Pd$_8$Zn$_2$As (Immm) | PBEsol | softest optical mode frequency at q = 0 (negative if unstable) 15.83 1/cm
CaYSeS (R3m), neutral Y self-interstitial, cell size N$_{atoms}$ = 28 | optB88-vdW | N(E) within ~0.4 eV of E$_F$ 0.362 states/eV per atom
NaSnF2Br (P21/m), (010) surface, 4.0 Å film | MVS | calculated energy band gap 4.70 eV
InGa2Al5N8 (Pmm2), neutral Al vacancy (site 3 of 4), 32-atom cell | PBEsol (remark: doubtful) | M$_{tot}$ per cell 0.177 μB | largest local magnetic moment (spin contribution) 0.022 μB
MoPt$_2$Ag (P4/mmm), (110)-oriented surface, slab thickness = 5.9 Å | PBEsol | calculated energy band gap 0.00 eV
ReO2F3 (P21/c), Mo substituting for Re, 1 in 8 | rVV10 | M$_{tot}$ per cell 1 μB | largest local magnetic moment (spin contribution) 0.570 μB
AlB$_5$N$_6$ (C2), (100)-oriented surface, slab thickness = 7.9 Å | TASK | E$_{vac}$ − E$_{CBM}$ 3.67 eV
Sc$_2$In$_3$AlN$_6$ (P31m), P substituting for N (next to 3 In and 1 Sc), 1 out of 18 | HSE06 (remark: doubtful: it includes the strain energy of another functional's geometry) | substitution energy E$_{sub}$ 1.43 eV
rhombohedral Bi (R-3m), Ta substituting for Bi, 1 in 32 | r2SCAN (remark: doubtful) | N(E) within ~0.4 eV of E$_F$ 0.374 states/eV per atom
BaZnGa (Pnma), neutral Ga monovacancy, 24-atom simulation cell, with respect to the elemental phases | rev-vdW-DF2 (remark: doubtful: it includes the strain energy of another functional's geometry) | E$_{form}$ 1.05 eV
CrAl$_{12}$ (Im-3) | PBEsol | incompressibility 94 GPa
potassium hexabromoiridate(IV) (C2/m) | TM | calculated energy band gap 0.00 eV
WIrO$_6$ (Fm-3m), Nb substituting for W, 1 out of 4 | LDA (remark: doubtful: it includes the strain energy of another functional's geometry) | substitution energy E$_{sub}$ -0.55 eV
ordered In$_{0.4}$Ga$_{0.6}$P$_{0.8}$Sb$_{0.2}$ (Cm), C substituting for P (site 4 of 4), 1 out of 12 | GAM | calculated energy separation between the highest filled and lowest empty states 0.000 eV
V$_5$S$_4$ (I4/m) | PBEsol+DMFT | largest lasting magnetic moment of any d shell in the paramagnetic regime 0.246 μB | maximum equal-time d-shell moment 1.856 μB | quasiparticle mass renormalization 1.315
Sc$_2$HfRu$_3$ (P-3m1), Ni substituting for Ru (next to 1 Hf and 7 Sc), 1 out of 18 | r²SCAN+rVV10 | substitution energy E$_{sub}$ -0.11 eV